First-principles data

* SnO2:As (P42/mnm, 6.25% of the Sn sublattice, [As] = 1.7×10²¹ cm⁻³), periodic array of neutral dopants, at the undoped r2SCAN lattice, no spin-orbit coupling: LAK on r2SCAN geometries (remark: the same calculation in HSE06 missed its lab check) free-carrier optical mass for light polarised along c (rigid-band host, equal electron concentration) 0.397 m_0, optical effective mass normal to c of the undoped host at the same electron density in the rigid-band approximation 0.489 m_0
* single Cs atom on freestanding 1H-WSe2 monolayer with one Se vacancy in the top Se layer, at the transition state for passing through: r2SCAN+rVV10 z coordinate relative to the sheet's mid-plane -1.36 Å, Bader charge on the Cs atom 0.57 e, m_Hirshfeld(Cs) 0.08 μ_B, total magnetization 1 μ_B, shortest Cs-Se distance 2.72 Å, shortest Cs-W distance 2.75 Å
* thermal ALD process for TaSi2 with Ta(CH3O)5 as the first precursor and SiH3CH3 as the second reactant on Si-terminated TaSi2(10-12), doses: 10 Pa for 2 s then 100 Pa for 10 s, with 5 s purges: a mean-field microkinetic model on RPBE//rev-vdW-DF2 (worse than guessing on published processes) (remark: this model missed its lab check; growth from the precursor alone may be false; the model has no sink for the precursor's carbon, so any that stays limits growth; saturation is unsure, as dense layers rebuild the surface; no growth of TaSi2, with solid TaC favoured; that may be false, as this functional puts deposition too far uphill; not yet steady) net growth per cycle of silicon at a deposition temperature of 200 °C 0.0076 atoms/nm², net growth per cycle of tantalum at a deposition temperature of 200 °C 0.00 atoms/nm²
* pristine Ru(0001), reaction Hf(NMe2)4 → C8H23HfN4* + H* (by C-H scission; Hf(NMe2)4 = tetrakis(dimethylamido)hafnium) at a full inhibitor layer of thiophene (bound by thiophene → C4H4S*; 2.5 per nm²), 1.57 nm² cell: r2SCAN+rVV10 transition-state C–H distance (reacting atoms) 1.79 Å, transition-state H–Ru distance (reacting atoms) 1.72 Å, transition-state C–Ru distance (reacting atoms) 3.10 Å
* CH3CCHC(CH2)O* → CH3CCHCCH2* + O* on Al/Co-terminated CoAl(110): optB88-vdW//rev-vdW-DF2 (remark: not checked against measurements) surface reaction energy ΔE, each adsorbate in its own cell -0.71 eV
* bare monoclinic ZrO2(-111), surface Zr atom (bonded to 5 O, and to 2 F of the adsorbate; 0.8 Å below the adsorbate-free surface's top heavy atom) beside reacted ClF3 (split into ClF (on O and Zr) and 2 × F (on Zr)), coverage 0.75 per nm²: r2SCAN ΔSCF on r2SCAN+rVV10 geometries (remark: its lab check passed, but had no case like this; other products may be lower; less sure for a transition metal in a compound) Zr 3d5/2 BE shift from the substrate signal 0.21 eV, initial-state part of BE(Zr 3d5/2) − BE(substrate Zr 3d5/2) -0.07 eV, final-state component of the Zr 3d5/2 CLS (referenced to the substrate line) 0.28 eV
* monoclinic hafnium dioxide (P2_1/c, No. 14), Fe substitutional on Hf (Fe_Hf), charge -1, spin 5/2, about C1 symmetry, nucleus: Fe with 6 O at 1.96 to 2.30 Å, part of the defect and with the most spin: DFT-HSE06 (remark: transition-metal guests' couplings missed their lab check; the orbital term is left out, and may be large) smallest-magnitude eigenvalue of the iron-57 hyperfine A-tensor -21.1 MHz, ⁵⁷Fe hyperfine coupling constant A_2 (principal values A_1, A_2, A_3 in order of magnitude) -21.4 MHz, largest-magnitude principal component of A(⁵⁷Fe) -21.5 MHz, core-polarization contribution to the ⁵⁷Fe isotropic hyperfine coupling constant -30.0 MHz
* aqueous conversion of [Fe(C3H3O4)(H2O)5]²⁺ (octahedral, sextet, ligand bound by 1 carboxyl O, protonated at carboxyl O) to [Fe(C3H3O4)(H2O)4]²⁺ (octahedral, sextet, ligand bound by 2 carboxyl O, protonated at carboxyl O), balanced by liquid water; ligand, in any protonation state: malonate: ωB97M-V/SMD//B3LYP-D4 with 12 explicit outer waters and a learned potential's vibrations (remark: not checked against measurements; unsure by about 10 kJ/mol) change in standard Gibbs free energy at 25 °C 6.0 kJ/mol
* N-doped Σ7 (321)[-111] symmetric tilt grain boundary in fcc Ir, most stable interstitial site, one solute atom per 0.83 nm²: DFT-r2SCAN (remark: this method missed its lab check) solute trapping energy relative to an interstitial site in bulk Ir, negative if trapped -1.08 eV
* the gas-phase dissociative electron attachment e⁻ + HfCl3(OCH2CF3) → HfCl3⁻ + OCH2CF3: r2SCAN-D4//ωB97X-D3(BJ) (remark: not checked against measurements) thermodynamic threshold energy at 0 K 4.10 eV
* P21/c monoclinic phase of ZrO2 with Yb dopants at 12.5% of cation sites and charge-neutralizing O vacancies at 3.12% of sites, stress-free, one quasi-random Zr28Yb4O62 cell: r2SCAN+rVV10 ρ 6.199 g/cm³, effective polar optical phonon frequency 344 cm⁻¹
* gas-phase dissociation Ni(EtCp) → Ni + EtCp: r2SCAN-D4//ωB97X-D3(BJ) (remark: not checked against measurements; an electronic state is unsure) bond dissociation energy at 0 K 2.64 eV
* amorphous In-Ga-Zn-O (In:Ga:Zn = 2:2:1), O atom (bonded to 1 In, 1 Ga and 1 Zn; 3.74 Å from the defect) at interstitial H (charge -1; as H on metal; nearest metals Zn at 1.7 Å, Ga at 1.7 Å, Ga at 3.1 Å, Ga at 3.4 Å and Zn at 3.5 Å): LAK on r2SCAN geometries (remark: such values missed their lab check; a learned potential made the glass; usually not the lowest form at this charge) ¹⁷O quadrupole coupling constant (C_Q) 5.56 MHz
* regular Si-O bond near the interface of Si4O5N2 on Si(001), 0.7 Å into the Si from interface 1, total charge 0, reaction: Si-O + H2 → Si-H + H-O: RPBE (remark: one path at one site in one model; not checked against measurements) energy of the reaction-path starting point relative to the neutral site and H2 at infinite separation 0.90 eV, saddle-point energy relative to the neutral site and H2 at infinite separation 1.98 eV, relative energy of the final state (zero: separated neutral site and H2 gas molecule) 0.91 eV
* indium monoarsenide (110) surface (F-43m, No. 216), 19.4 Å slab, relaxed in the 1×1 cell, cut between atomic planes 2.16 Å apart, with In and As outermost on both sides: DFT-r2SCAN (remark: may be a surface state) binding energy of the highest occupied state relative to the vacuum level 5.09 eV
* amorphous In-Ga-Zn oxide (In:Ga:Zn = 1:1:4), O atom (bonded to 1 Ga and 2 Zn; 3.01 Å from the defect) at an O vacancy (charge +2; the missing O was bonded to 4 Zn; nearest metals Zn at 2.0 Å, Zn at 2.1 Å, Zn at 2.2 Å, Zn at 2.8 Å and Zn at 3.3 Å): DFT-r2SCAN (remark: not checked against measurements; a learned potential made the glass; without the cell's charged background, about 0.2 eV higher per unit of positive charge; with the core hole its sign may differ) initial-state oxygen 1s core-electron binding energy minus its mean value in the film without defects -0.37 eV, initial-state O 1s core-level shift (CLS) from the same atom's binding energy in the pristine structure 0.00 eV